Ga<sub>5</sub>Al<sub>2</sub>P<sub>3</sub>Sb<sub>4</sub> [R3m, rhombohedral], pressure: 3 GPa | PBE0 | computed minimum direct band gap: 0.856 eV